Relaxed structures from a DFT study of interstitial O near the interface of amorphous HfO2 on amorphous InGa3Zn2O8

They can include metastable forms and reference structures, such as a clean host or a free molecule. Learned potentials proposed many of the starting structures, and made any amorphous part.

A periodic cell (Ga30Hf40In10O161Zn20, charge +1, net moment 1 μB), relaxed in r2SCAN:
261
Lattice="11 0 0 0 11 0 0 0 25.96" pbc="T T T"
Ga 0.897 4.928 0.122
O 0.702 1.308 0.348
O 5.823 8.786 0.42
Ga 1.707 9.372 0.526
O 4.106 0.005 0.667
O 4.489 5.677 0.687
O 10.263 5.918 0.712
O 0.129 8.361 0.746
O 3.222 8.346 0.876
Zn 4.793 1.834 1.011
In 9.786 2.428 1.125
O 7.974 9.82 1.325
Zn 7.412 0.774 1.699
O 1.722 5.585 1.656
Zn 7.274 7.864 1.681
O 7.177 5.835 1.816
Ga 4.647 9.646 1.918
In 9.937 9.748 2.014
O 1.111 10.393 1.981
Ga 1.457 1.283 2.118
O 6.173 2.622 2.148
Zn 5.654 4.57 2.083
O 3.176 2.045 2.189
Ga 0.216 6.855 2.193
O 0.589 2.972 2.377
O 9.39 0.831 2.476
In 3.283 6.788 2.548
O 8.839 3.647 2.581
O 9.223 7.627 2.551
Zn 2.618 3.853 2.665
Ga 8.793 5.504 2.769
O 5.903 10.974 2.832
O 5.11 7.938 2.87
O 1.49 7.901 3.073
O 4.176 4.919 3.357
O 3.491 10.079 3.395
O 10.575 5.638 3.471
Zn 4.083 0.936 3.638
Zn 7.475 2.776 3.636
Ga 1.671 9.684 3.736
Ga 0.2 3.989 3.895
O 1.22 0.709 4.085
O 10.168 9.688 4.145
Ga 6.753 10.605 4.412
In 10.095 0.805 4.537
O 8.212 5.995 4.494
O 1.915 4.139 4.579
In 9.006 7.954 4.626
Ga 5.394 7.841 4.68
O 7.043 8.828 4.658
O 7.991 0.968 4.901
O 3.281 6.83 4.873
O 10.244 2.926 5.047
O 6.553 3.525 5.107
O 3.734 1.876 5.228
Ga 3.448 5 5.173
Ga 7.118 5.141 5.635
O 1.642 9.303 5.578
O 5.767 6.374 5.698
O 5.863 0.166 5.922
In 1.928 1.283 6.013
Zn 5.036 2.846 6.177
Ga 2.706 7.968 6.164
O 4.526 8.636 6.319
O 9.745 7.895 6.542
O 10.839 0.35 6.583
Zn 0.009 9.348 6.638
Ga 7.42 1.056 6.733
Ga 10.435 3.376 6.816
O 4.05 4.465 6.851
Ga 4.715 10.339 7.067
O 1.085 2.698 7.299
O 10.49 5.124 7.31
O 7.867 5.174 7.339
O 3.026 0.009 7.384
Zn 5.618 7.217 7.399
O 6.298 2.265 7.564
O 9.08 2.295 7.572
Ga 9.1 6.574 7.647
O 1.995 7.39 7.742
O 8.305 10.724 7.749
Ga 9.908 0.608 8.208
O 7.368 7.626 8.21
Zn 0.899 5.836 8.304
O 5.759 10.37 8.57
In 7.676 3.552 8.68
O 0.38 9.798 8.653
Ga 4.195 4.622 8.789
Ga 7.428 9.398 8.829
O 4.53 6.608 8.878
Ga 2.184 10.311 8.876
Zn 1.753 2.63 9.021
Zn 5.449 1.471 9.161
O 3.762 2.824 9.153
O 10.188 6.868 9.232
Ga 2.836 7.35 9.462
O 3.448 9.14 9.54
O 5.997 4.571 9.625
O 2.355 5.427 9.616
O 1.943 0.746 9.959
O 9.895 0.987 10.036
Ga 10.708 8.663 9.993
O 7.156 2.006 10.082
O 8.932 9.311 10.107
In 6.317 6.611 10.166
O 8.858 4.132 10.451
O 6.41 8.813 10.466
O 1.325 7.818 10.605
Ga 4.838 9.847 10.648
Ga 9.543 5.847 10.694
O 4.838 0.664 10.782
O 1.121 3.111 10.759
Ga 8.298 0.908 11.011
Zn 0.479 0.428 11.122
In 3.312 1.965 11.191
O 8.131 6.839 11.181
Ga 1.843 4.76 11.424
Zn 7.187 3.456 11.513
O 3.549 3.988 11.705
O 10.967 5.298 11.7
Ga 7.939 8.793 11.662
O 5.062 6.654 11.846
O 0.077 9.591 11.863
In 10.242 3.14 12.015
O 7.696 10.662 12.213
O 4.458 9.313 12.353
O 8.322 2.095 12.499
Ga 4.741 5.036 12.525
Ga 1.133 8.033 12.489
O 10.953 1.286 12.795
O 2.117 6.316 12.825
O 2.796 0.926 12.916
O 6.284 4.152 12.98
Zn 5.673 8.035 13.144
O 1.291 3.714 13.306
O 10.587 7.378 13.403
O 7.567 8.239 13.356
Zn 10.376 10.419 13.453
Zn 3.458 10.217 13.602
O 9.709 4.186 13.849
Hf 0.262 5.495 13.873
Hf 7.417 0.815 14.066
Hf 1.529 1.92 14.076
O 2.091 8.615 14.067
O 4.347 5.228 14.39
Zn 8.925 7.442 14.457
O 5.714 2.045 14.7
Hf 3.194 6.906 14.681
O 8.944 10.695 14.72
O 4.927 7.937 14.942
Hf 5.832 4.034 15.026
O 0.592 10.894 15.039
O 6.123 10.624 15.225
O 8.429 2.149 15.344
O 1.706 5.624 15.353
O 2.977 2.371 15.502
O 3.348 10.544 15.507
O 7.417 5.056 15.645
O 0.293 2.336 15.677
O 10.142 5.919 15.652
Hf 9.235 4.046 15.869
Hf 9.949 0.898 16.067
Hf 4.611 0.985 16.092
O 7.99 7.909 16.073
Hf 1.601 9.491 16.113
Hf 6.189 8.866 16.351
O 2.712 7.655 16.582
O 0.039 8.135 16.637
O 5.471 3.999 17.044
Hf 0.762 6.239 17.041
Hf 1.838 3.001 17.134
O 0.013 4.12 17.147
O 10.196 10.422 17.438
O 5.527 7.199 17.526
O 5.997 1.234 17.57
Hf 9.178 8.566 17.604
O 8.497 4.323 17.817
Hf 6.86 5.615 17.767
O 7.537 9.754 17.773
O 3.546 1.912 17.886
O 9.556 1.887 17.858
O 4.986 9.728 17.877
O 2.221 10.062 17.877
O 2.261 4.833 17.985
Hf 3.723 8.097 18.394
O 1.083 1.706 18.482
O 8.286 6.924 18.586
Hf 5.336 2.836 18.786
O 10.822 5.789 18.866
Hf 10.085 3.687 18.962
O 1.701 7.52 18.973
Hf 6.458 10.938 19.138
Hf 10.161 0.455 19.189
Hf 2.745 0.498 19.282
O 10.183 8.51 19.449
O 6.202 4.751 19.465
O 3.898 6.454 19.631
O 6.987 2.115 19.79
O 4.705 0.922 19.948
Hf 1.832 5.621 19.873
O 8.432 10.763 20.002
O 3.308 9.436 20.074
Hf 9.523 6.656 20.216
O 0.836 10.81 20.172
O 0.818 3.876 20.26
O 9.918 2.092 20.439
O 4.271 3.449 20.436
O 9.033 4.665 20.526
Hf 1.024 8.794 20.498
O 6.21 9.679 20.826
O 2.446 1.621 21.078
Hf 4.769 5.332 21.149
Hf 7.582 3.352 21.264
O 0.406 6.772 21.254
O 8.176 7.609 21.379
Hf 0.629 2.27 21.504
O 2.712 5.577 21.688
Hf 8.152 9.612 21.673
Hf 4.397 9.102 21.837
O 10.425 9.359 21.918
Hf 4.242 2.046 22.024
O 6.697 5.025 22.012
O 5.265 7.221 21.989
O 2.313 8.463 22.128
O 6.231 2.274 22.523
O 4.354 10.991 22.521
O 9.078 0.27 22.732
O 8.685 2.946 22.913
O 4.289 4.031 22.915
Hf 1.684 6.716 23.039
Hf 7.064 6.806 22.97
O 7.792 0.411 23.069
O 0.516 3.444 23.097
O 0.623 0.928 23.165
O 7.214 8.843 23.415
O 8.962 6.165 23.647
Hf 0.077 10.039 23.675
Hf 9.736 4.306 23.947
O 3.249 1.716 24.016
O 4.319 8.903 24.012
O 0.562 8.134 24.052
O 0.383 5.734 24.4
O 3.162 6.341 24.371
Hf 7.127 2.222 24.464
O 5.912 6.134 24.566
Hf 4.013 10.851 24.579
Hf 1.339 2.167 24.654
Hf 4.168 4.464 24.842
O 9.527 9.616 24.843
O 6.094 0.25 24.861
O 1.933 10.269 24.889
O 8.075 3.974 25.147
Hf 10.032 7.353 25.18
Hf 7.461 9.729 25.291
O 5.445 2.978 25.404
Hf 4.52 7.454 25.447
O 10.724 3.477 25.533
O 2.359 3.829 25.468
O 8.076 7.591 25.692
O 8.259 1.308 25.907
Zn 7.385 5.618 25.855

A periodic cell (Ga30Hf40In10O161Zn20, charge +1, net moment 1 μB), relaxed in r2SCAN:
261
Lattice="11 0 0 0 11 0 0 0 25.96" pbc="T T T"
O 8.221 1.351 0.031
Ga 0.924 4.935 0.117
O 0.664 1.318 0.351
O 5.859 8.762 0.418
O 4.265 0.031 0.611
Ga 1.71 9.315 0.563
O 4.491 5.686 0.691
O 10.285 5.924 0.689
O 0.116 8.358 0.736
O 3.252 8.348 0.859
Zn 4.841 1.889 0.963
In 9.777 2.441 1.131
O 8.072 9.768 1.202
Zn 7.375 7.853 1.545
Zn 7.49 0.642 1.705
O 1.721 5.589 1.666
O 7.202 5.851 1.779
Ga 4.724 9.634 1.894
O 1.126 10.391 1.981
Ga 1.435 1.29 2.113
O 3.157 2.044 2.122
Zn 5.625 4.636 2.086
In 9.973 9.73 2.054
O 6.017 2.709 2.248
Ga 0.204 6.849 2.194
O 0.572 2.977 2.38
O 9.417 0.81 2.484
O 8.791 3.634 2.571
In 3.276 6.797 2.553
O 9.245 7.62 2.554
Zn 2.637 3.845 2.663
Ga 8.777 5.483 2.783
O 5.995 10.956 2.814
O 5.071 7.942 2.896
O 1.491 7.932 3.041
O 3.538 10.149 3.325
O 4.151 4.947 3.376
O 10.563 5.622 3.469
Zn 4.131 1.017 3.567
Zn 7.409 2.77 3.617
Ga 1.746 9.712 3.721
Ga 0.21 3.986 3.906
O 1.22 0.709 4.077
O 10.11 9.691 4.19
Ga 6.763 10.608 4.444
In 10.089 0.814 4.548
O 8.18 5.994 4.488
O 1.922 4.102 4.585
In 8.976 7.944 4.632
Ga 5.393 7.844 4.69
O 7.03 8.828 4.694
O 7.988 0.98 4.912
O 3.228 6.826 4.896
O 10.241 2.932 5.053
O 6.571 3.512 5.146
O 3.753 1.876 5.2
Ga 3.431 5.006 5.188
O 1.657 9.321 5.556
Ga 7.104 5.141 5.651
O 5.744 6.37 5.706
O 5.865 0.176 5.942
In 1.943 1.307 5.994
Zn 5.034 2.844 6.184
Ga 2.692 7.976 6.181
O 4.514 8.644 6.323
O 9.747 7.886 6.539
O 10.839 0.361 6.582
Zn 10.991 9.364 6.581
Ga 7.431 1.079 6.747
Ga 10.43 3.368 6.825
O 4.037 4.457 6.86
Ga 4.709 10.347 7.077
O 1.089 2.702 7.297
O 10.486 5.118 7.319
O 3.019 0.025 7.381
O 7.862 5.182 7.35
Zn 5.608 7.229 7.404
O 6.289 2.268 7.585
O 9.075 2.288 7.581
Ga 9.099 6.575 7.654
O 1.972 7.41 7.757
O 8.299 10.726 7.758
Ga 9.915 0.585 8.221
O 7.356 7.633 8.219
Zn 0.89 5.841 8.311
O 0.354 9.814 8.642
O 5.743 10.367 8.589
In 7.673 3.554 8.691
Ga 4.188 4.627 8.793
Ga 7.421 9.405 8.842
O 4.518 6.615 8.878
Ga 2.163 10.321 8.865
Zn 1.743 2.627 9.024
Zn 5.441 1.485 9.181
O 3.75 2.832 9.165
O 10.178 6.869 9.239
Ga 2.825 7.361 9.471
O 3.431 9.152 9.533
O 5.99 4.579 9.627
O 2.344 5.441 9.625
O 1.925 0.746 9.963
O 9.894 0.989 10.047
Ga 10.695 8.669 9.987
O 7.157 2.004 10.099
O 8.925 9.311 10.114
In 6.313 6.622 10.164
O 8.852 4.135 10.457
O 6.41 8.827 10.486
O 1.31 7.838 10.611
Ga 4.828 9.858 10.637
Ga 9.533 5.851 10.705
O 4.825 0.676 10.796
O 1.116 3.115 10.764
Ga 8.305 0.912 11.031
Zn 0.473 0.416 11.143
In 3.29 1.968 11.203
O 8.123 6.844 11.194
Ga 1.832 4.768 11.425
Zn 7.182 3.456 11.52
O 3.533 3.99 11.717
O 10.958 5.298 11.706
Ga 7.943 8.794 11.683
O 5.037 6.664 11.828
O 0.047 9.596 11.89
In 10.239 3.144 12.025
O 7.748 10.659 12.249
O 4.441 9.32 12.34
O 8.31 2.105 12.521
Ga 4.733 5.045 12.514
Ga 1.104 8.044 12.495
O 10.925 1.279 12.806
O 2.099 6.318 12.824
O 2.754 0.919 12.916
O 6.287 4.187 12.969
Zn 5.658 8.043 13.122
O 1.265 3.703 13.319
O 10.567 7.373 13.406
O 7.553 8.235 13.378
Zn 10.338 10.428 13.488
Zn 3.439 10.218 13.592
O 9.698 4.191 13.858
Hf 0.256 5.498 13.881
Hf 7.435 0.831 14.099
Hf 1.493 1.908 14.093
O 2.076 8.622 14.059
O 4.34 5.236 14.379
Zn 8.906 7.411 14.473
O 5.726 2.067 14.689
Hf 3.183 6.907 14.665
O 8.934 10.697 14.797
O 4.921 7.939 14.922
Hf 5.838 4.056 15.014
O 0.562 10.894 15.082
O 6.109 10.635 15.207
O 8.435 2.152 15.399
O 1.697 5.633 15.362
O 2.967 2.381 15.475
O 3.33 10.559 15.501
O 7.426 5.072 15.634
O 0.275 2.332 15.712
O 10.137 5.93 15.658
Hf 9.234 4.059 15.874
Hf 4.59 1.012 16.061
O 7.978 7.859 16.106
Hf 1.6 9.489 16.109
Hf 9.937 0.896 16.165
Hf 6.196 8.868 16.308
O 2.727 7.669 16.554
O 0.025 8.148 16.646
O 5.472 4.031 17.022
Hf 1.833 3.019 17.123
Hf 0.752 6.245 17.063
O 10.994 4.129 17.169
O 5.985 1.254 17.537
O 5.523 7.212 17.508
O 10.153 10.424 17.542
Hf 9.173 8.565 17.624
O 7.523 9.753 17.747
O 3.554 1.918 17.843
O 8.489 4.335 17.823
Hf 6.88 5.65 17.759
O 4.97 9.728 17.835
O 2.178 10.057 17.892
O 9.539 1.844 17.97
O 2.251 4.835 17.987
Hf 3.747 8.068 18.359
O 1.125 1.768 18.499
O 8.271 6.959 18.663
Hf 5.327 2.878 18.759
O 10.786 5.815 18.889
O 1.707 7.463 18.873
Hf 10.067 3.688 18.985
Hf 6.354 10.924 19.06
Hf 2.702 0.545 19.25
Hf 10 0.361 19.353
O 6.14 4.82 19.426
O 10.199 8.569 19.478
O 3.881 6.473 19.642
O 6.972 2.201 19.743
O 4.679 0.94 19.925
Hf 1.815 5.591 19.881
O 3.283 9.41 20.039
O 8.192 10.808 20.061
O 0.815 10.805 20.16
O 0.794 3.863 20.278
Hf 9.52 6.725 20.287
O 4.239 3.441 20.404
Hf 1.165 8.788 20.35
O 9.873 2.091 20.488
O 9.038 4.698 20.557
O 6.034 9.656 20.781
O 2.436 1.591 21.096
Hf 4.784 5.314 21.118
O 0.456 6.786 21.214
Hf 7.632 3.299 21.268
Hf 0.622 2.241 21.512
O 8.227 7.783 21.498
O 2.72 5.532 21.679
Hf 7.764 9.755 21.824
Hf 4.335 9.026 21.869
O 9.863 10.336 21.906
Hf 4.261 2.032 21.994
O 6.725 4.99 21.986
O 5.264 7.17 21.988
O 10.738 9.167 21.971
O 2.34 8.407 22.067
O 6.262 2.219 22.463
O 4.339 10.956 22.521
O 8.746 2.823 22.91
O 4.315 3.995 22.888
Hf 1.726 6.682 23.032
Hf 7.092 6.743 22.98
O 0.558 3.448 23.085
O 0.589 0.957 23.222
O 7.8 0.128 23.472
O 9.033 6.132 23.54
O 6.877 8.747 23.454
Hf 0.165 10.053 23.738
Hf 9.765 4.275 23.9
O 3.235 1.712 23.999
O 4.186 8.883 24.031
O 0.692 8.134 24.097
O 3.203 6.307 24.349
Hf 7.21 2.122 24.378
O 0.407 5.721 24.377
Hf 3.938 10.838 24.55
O 5.917 6.054 24.559
Hf 1.346 2.202 24.677
O 9.569 9.504 24.741
O 6.046 0.238 24.838
Hf 4.227 4.438 24.809
O 1.917 10.313 24.966
O 8.105 3.947 25.061
Hf 10.085 7.323 25.128
Hf 7.536 9.726 25.148
O 5.508 2.949 25.342
Hf 4.557 7.438 25.436
O 10.735 3.496 25.528
O 2.393 3.841 25.472
O 8.096 7.528 25.548
Zn 7.406 5.537 25.839

A periodic cell (Ga30Hf40In10O161Zn20, charge +1, net moment 1 μB), relaxed in r2SCAN:
261
Lattice="11 0 0 0 11 0 0 0 25.96" pbc="T T T"
O 8.227 1.305 0.005
Ga 0.89 4.947 0.149
O 0.716 1.292 0.288
O 5.802 8.809 0.416
Ga 1.748 9.335 0.571
O 4.504 5.668 0.686
O 10.207 5.88 0.74
O 0.225 8.255 0.68
O 4.036 10.992 0.675
O 3.251 8.313 0.909
Zn 4.783 1.829 0.984
In 9.753 2.434 1.117
O 7.936 9.802 1.332
Zn 7.263 7.873 1.637
Zn 7.391 0.755 1.724
O 1.721 5.582 1.683
O 7.171 5.85 1.812
Ga 4.627 9.639 1.921
In 9.924 9.747 1.952
O 1.059 10.387 1.95
Ga 1.442 1.277 2.08
Zn 5.637 4.58 2.089
O 3.156 2.048 2.163
O 6.132 2.63 2.16
Ga 0.214 6.853 2.191
O 0.558 2.955 2.344
O 9.382 0.823 2.469
O 9.279 7.656 2.517
O 8.822 3.65 2.576
In 3.268 6.802 2.611
Zn 2.62 3.852 2.65
Ga 8.805 5.507 2.729
O 5.874 10.975 2.84
O 5.1 7.946 2.903
O 1.471 7.918 3.074
O 4.16 4.921 3.369
O 3.436 10.086 3.367
O 10.572 5.633 3.481
Zn 4.047 0.932 3.618
Zn 7.453 2.787 3.624
Ga 1.604 9.697 3.748
Ga 0.187 3.971 3.872
O 1.218 0.719 4.066
O 10.242 9.688 4.105
O 8.194 6.036 4.449
Ga 6.755 10.623 4.406
In 10.095 0.802 4.521
O 1.903 4.067 4.568
In 9.067 7.96 4.596
O 7.104 8.854 4.649
Ga 5.48 7.871 4.685
O 7.994 0.974 4.898
O 3.187 6.777 4.899
O 10.234 2.923 5.04
O 6.561 3.541 5.107
O 3.745 1.862 5.225
Ga 3.408 4.967 5.182
Ga 7.13 5.163 5.609
O 1.65 9.32 5.595
O 5.762 6.383 5.69
O 5.873 0.16 5.926
In 1.929 1.288 6.001
Zn 5.045 2.849 6.164
Ga 2.705 7.968 6.16
O 4.533 8.636 6.293
O 9.756 7.902 6.532
O 10.834 0.351 6.575
Ga 7.426 1.058 6.732
Zn 0.024 9.352 6.66
Ga 10.44 3.38 6.805
O 4.044 4.454 6.854
Ga 4.713 10.338 7.061
O 1.083 2.692 7.3
O 10.498 5.129 7.302
O 7.874 5.185 7.318
O 3.031 0.017 7.389
Zn 5.612 7.214 7.396
O 6.3 2.268 7.559
O 9.084 2.304 7.569
Ga 9.104 6.583 7.637
O 1.994 7.413 7.753
O 8.307 10.732 7.756
Ga 9.911 0.619 8.205
O 7.366 7.631 8.207
Zn 0.901 5.851 8.297
O 5.755 10.367 8.567
In 7.677 3.562 8.667
O 0.385 9.814 8.661
Ga 4.194 4.624 8.787
Ga 7.427 9.403 8.829
O 4.529 6.613 8.877
Ga 2.192 10.32 8.882
Zn 1.755 2.631 9.023
Zn 5.451 1.474 9.156
O 3.763 2.829 9.16
O 10.188 6.876 9.224
Ga 2.835 7.358 9.466
O 6.002 4.581 9.617
O 2.354 5.435 9.616
O 3.449 9.146 9.558
O 1.948 0.752 9.97
O 9.896 0.997 10.036
Ga 10.709 8.671 9.994
O 7.159 2.014 10.076
O 8.935 9.316 10.108
In 6.32 6.622 10.163
O 8.859 4.141 10.442
O 6.415 8.823 10.472
O 1.321 7.826 10.609
Ga 9.544 5.855 10.688
Ga 4.843 9.855 10.658
O 4.844 0.673 10.783
O 1.12 3.118 10.761
Ga 8.298 0.917 11.008
Zn 0.476 0.434 11.124
In 3.318 1.971 11.197
O 8.133 6.846 11.182
Ga 1.842 4.769 11.421
Zn 7.185 3.465 11.501
O 3.549 3.998 11.705
O 10.966 5.307 11.7
Ga 7.948 8.798 11.666
O 5.064 6.669 11.844
O 0.076 9.602 11.869
In 10.241 3.149 12.011
O 7.706 10.67 12.216
O 4.476 9.333 12.369
O 8.32 2.106 12.497
Ga 4.742 5.049 12.519
Ga 1.132 8.046 12.492
O 10.953 1.294 12.799
O 2.119 6.328 12.822
O 2.802 0.937 12.93
O 6.288 4.167 12.969
Zn 5.686 8.044 13.148
O 1.295 3.725 13.31
O 10.59 7.391 13.408
O 7.581 8.245 13.364
Zn 10.378 10.426 13.464
Zn 3.457 10.225 13.615
O 9.716 4.192 13.85
Hf 0.266 5.509 13.872
Hf 7.423 0.825 14.066
Hf 1.523 1.933 14.076
O 2.097 8.631 14.064
O 4.351 5.24 14.385
Zn 8.929 7.444 14.475
O 5.717 2.056 14.688
Hf 3.201 6.92 14.673
O 8.943 10.704 14.731
O 4.94 7.947 14.944
Hf 5.838 4.047 15.015
O 0.587 10.893 15.057
O 6.125 10.636 15.232
O 8.431 2.158 15.35
O 1.707 5.65 15.352
O 2.972 2.382 15.504
O 3.351 10.553 15.53
O 7.421 5.07 15.637
O 0.292 2.334 15.687
O 10.141 5.931 15.651
Hf 9.236 4.059 15.863
Hf 9.944 0.902 16.087
Hf 4.607 1.009 16.082
O 7.992 7.912 16.098
Hf 1.604 9.497 16.127
Hf 6.197 8.88 16.353
O 2.735 7.676 16.569
O 0.039 8.144 16.646
O 5.478 3.994 17.03
Hf 0.764 6.244 17.05
Hf 1.827 2.993 17.139
O 0.006 4.125 17.148
O 5.524 7.196 17.52
O 10.179 10.431 17.465
O 5.985 1.23 17.568
Hf 9.187 8.574 17.629
O 8.492 4.34 17.813
Hf 6.865 5.624 17.767
O 7.541 9.769 17.784
O 3.54 1.911 17.885
O 9.543 1.888 17.879
O 4.995 9.711 17.908
O 2.184 10.062 17.911
O 2.26 4.821 17.977
Hf 3.746 8.068 18.384
O 1.08 1.699 18.497
O 8.272 6.949 18.629
Hf 5.334 2.847 18.781
O 10.804 5.797 18.867
O 1.72 7.476 18.91
Hf 10.069 3.706 18.968
Hf 6.444 10.945 19.135
Hf 10.109 0.449 19.223
Hf 2.732 0.52 19.291
O 6.17 4.767 19.442
O 10.226 8.525 19.461
O 3.891 6.447 19.649
O 6.99 2.116 19.768
O 4.694 0.925 19.946
Hf 1.832 5.596 19.87
O 3.281 9.423 20.079
O 8.402 10.743 20.064
O 0.808 3.864 20.249
Hf 9.529 6.693 20.241
O 0.782 10.807 20.214
O 4.261 3.435 20.427
Hf 1.142 8.777 20.434
O 9.881 2.113 20.452
O 9.029 4.686 20.538
O 6.154 9.729 20.874
O 2.433 1.626 21.082
Hf 4.779 5.304 21.148
O 0.448 6.778 21.201
Hf 7.626 3.292 21.28
Hf 0.611 2.269 21.51
O 8.248 7.7 21.465
O 2.696 5.529 21.694
Hf 7.974 9.686 21.793
Hf 4.367 9.06 21.886
Hf 4.253 2.031 22.024
O 6.716 4.981 21.994
O 5.289 7.194 21.97
O 10.717 9.341 21.955
O 2.381 8.374 22.113
O 6.253 2.216 22.486
O 4.3 10.973 22.523
O 9.22 0.044 22.822
O 8.713 2.883 22.936
O 4.304 4.013 22.908
Hf 1.687 6.681 23.022
Hf 7.074 6.755 22.976
O 0.522 3.493 23.078
O 0.649 0.97 23.186
O 7.908 0.174 23.47
O 7.077 8.762 23.48
O 8.966 6.13 23.637
O 0.296 8.127 23.753
Hf 0.033 10.148 23.815
O 3.25 1.714 24.034
Hf 9.733 4.291 23.956
O 4.29 8.896 24.027
Hf 7.144 2.151 24.433
O 3.164 6.363 24.364
O 0.403 5.786 24.458
O 5.902 6.08 24.552
Hf 3.99 10.844 24.589
Hf 1.358 2.239 24.651
Hf 4.203 4.462 24.838
O 6.023 0.284 24.881
O 1.887 10.159 24.886
O 9.557 9.582 25.048
O 8.08 3.934 25.14
Hf 9.983 7.357 25.196
Hf 7.464 9.793 25.249
O 5.459 2.969 25.386
O 10.734 3.485 25.538
O 2.375 3.868 25.479
Hf 4.544 7.442 25.459
O 8.043 7.542 25.674
Zn 7.374 5.561 25.863
